First-principles data

[ωB97M-V/SMD//B3LYP-D4] Si–Ge oxidation by H2O2(aq) in SiGe modeled as the Si(GeH3)(OH)2-GeH3 cluster, no further explicit waters, etchant at 1 mol/L, one-step oxidation (remark: this method missed its lab check; ωB97M-V's barriers for Ge and SiGe are far above those from measured etch rates): Gibbs energy barrier at 25 °C (largest rise from the reactants or any minimum reached first) = 132.9 kJ/mol, log10 of the Eyring rate per bond in s⁻¹ (25 °C, 1 mol/L of etchant) = -10.5, log10 of the second-order Eyring rate constant per bond in L mol⁻¹ s⁻¹ (25 °C, dilute limit) = -10.5
[PBE0-D3(BJ)/SMD//B3LYP-D4] aqueous cleavage of the Ge-Si bond of Ge(OH)2-Si on an edge of a ten-atom cage cut from silicon and capped with H, as on a (100) face, with Si elsewhere (a cluster model of SiGe) by HF2⁻, 3 further explicit waters, etchant at 1 mol/L, associative path (remark: this method missed its lab check; ωB97M-V's barriers for Ge and SiGe are far above those from measured etch rates): Gibbs energy barrier at 25 °C (largest rise from the reactants or any minimum reached first) = 116.2 kJ/mol, log10 of the Eyring rate per bond in s⁻¹ (25 °C, 1 mol/L of etchant) = -7.6
[ωB97M-V/C-PCM//B3LYP-D4] aqueous cleavage of the Si-O bond of Si(OH)3-OB(OH)3⁻ (a cluster model of borosilicate glass) by water (helped by NH3), 3 further explicit waters, etchant at 1 mol/L, an alternative to the lowest path found, associative path (remark: this method missed its lab check): Gibbs energy barrier at 25 °C (largest rise from the reactants or any minimum reached first) = 69.9 kJ/mol
[ωB97M-V/SMD//B3LYP-D4] breaking of the Si–H bond in Si(OH)3-H by aqueous NH2O⁻, 3 further explicit waters, etchant at 1 mol/L, an alternative to the lowest path found, associative path (remark: this method missed its lab check): Gibbs energy barrier at 25 °C (largest rise from the reactants or any minimum reached first) = 65.5 kJ/mol
[r2SCAN-D4/SMD//B3LYP-D4] Si–N bond cleavage in the silicon nitride cluster model Si(NHSiH3)(NH2)2-NHSiH3 by F⁻ with NH4⁺ in aqueous solution, 3 further explicit waters, etchant at 1 mol/L, its parts already together, associative path (remark: this method missed its lab check; probably overstates the barrier, as another protonated group would leave first; ωB97M-V's Si-N barriers are far below those from measured etch rates): Gibbs energy barrier at 25 °C (largest rise from the reactants or any minimum reached first, even off the path) = 50.3 kJ/mol, log10 of the Eyring rate per bond in s⁻¹ (25 °C, 1 mol/L of preassociated etchant) = 4.0
[r2SCAN-D4/SMD//B3LYP-D4] the aqueous oxidation of the Si-Si bond of SiH(OSiH3)(SiH3)-SiH3 (a cluster model of silicon's native oxide) by ClO⁻, 3 further explicit waters, etchant at 1 mol/L, a second alternative to the lowest path found, multistep oxidation (remark: this method missed its lab check; only the oxidant's O transfer was searched, and its Cl transfer may be much faster): Gibbs energy barrier at 25 °C (largest rise from the reactants or any minimum reached first) = 42.1 kJ/mol
[ωB97M-V/SMD//B3LYP-D4] the aqueous cleavage of the In-O bond of In(OH)F(H2O)-OIn(OH)2(H2O) (a cluster model of In2O3) by HCl, 3 further explicit waters, etchant at 1 mol/L, its parts already together, a path on which the metal first binds the new group (remark: this method missed its lab check; the metal has fewer neighbors than in many solids, so may react far more easily than its film; the metal may hold too few waters; ωB97M-V's barriers on metals are below measured ones; forms with a further bridge, which can be much lower, were left out): Gibbs energy barrier at 25 °C (largest rise from the reactants or any minimum reached first) = 39.8 kJ/mol, log10 of the Eyring rate per bond in s⁻¹ (25 °C, 1 mol/L of preassociated etchant) = 5.8
[ωB97M-V/SMD//B3LYP-D4] aqueous cleavage of the Si-O bond of Si(CH=CH2)(CH3)2-OSiH3 (a cluster model of a silylated oxide or low-k film) by HF, 3 further explicit waters, etchant at 1 mol/L, associative path (remark: this method missed its lab check): Gibbs energy barrier at 25 °C (largest rise from the reactants or any minimum reached first) = 98.5 kJ/mol, log10 of the Eyring rate per bond in s⁻¹ (25 °C, 1 mol/L of etchant) = -4.5, log10 of the second-order Eyring rate constant per bond in L mol⁻¹ s⁻¹ (25 °C, dilute limit) = -4.5
[PBE0-D3(BJ)/SMD//B3LYP-D4] rupture of the Ti–N bond of TiF3-NHTi(OH)3 (a molecular model of the oxidised surface of titanium nitride) by the HF2⁻ anion in water, 3 further explicit waters, etchant at 1 mol/L, an alternative to the lowest path found, a path on which the metal first binds the new group (remark: this method missed its lab check; rough, as a constrained structure stands in for a saddle; the metal has fewer neighbors than in many solids, so may react far more easily than its film; the metal may hold too few waters; ωB97M-V's barriers on metals are below measured ones; forms with a further bridge, which can be much lower, were left out): Gibbs energy barrier at 25 °C (largest rise from the reactants or any minimum reached first) = 55.7 kJ/mol
[r2SCAN-D4/SMD//B3LYP-D4] the aqueous cleavage of the Si-N bond of Si(NH2)(OH)2-NH2 (a cluster model of silicon nitride) by HO2⁻ (keeping its O-O bond), 3 further explicit waters, etchant at 1 mol/L, associative path (remark: this method missed its lab check; ωB97M-V's Si-N barriers are far below those from measured etch rates): Gibbs energy barrier at 25 °C (largest rise from the reactants or any minimum reached first) = 26.4 kJ/mol, log10 of the Eyring rate per bond in s⁻¹ (25 °C, 1 mol/L of etchant) = 8.2
[PBE0-D3(BJ)/SMD//B3LYP-D4] OH⁻-induced Si–Si cleavage of Si(SiH3)F2-SiH3 in water (cluster model for Si), 2 further explicit waters, etchant at 1 mol/L, an alternative to the lowest path found, associative path (remark: this method missed its lab check; rough, as a constrained structure stands in for a saddle): Gibbs energy barrier at 25 °C (largest rise from the reactants or any minimum reached first) = 41.9 kJ/mol
[r2SCAN-D4/SMD//B3LYP-D4] Si–Ge oxidation by H2O2(aq) in SiGe modeled as the SiH2(GeH3)-GeH3 cluster, 6 further explicit waters, etchant at 1 mol/L, an alternative to the lowest path found, one-step oxidation (remark: this method missed its lab check; a structure keeps a stray imaginary mode; ωB97M-V's barriers for Ge and SiGe are far above those from measured etch rates): Gibbs energy barrier at 25 °C (largest rise from the reactants or any minimum reached first) = 87.1 kJ/mol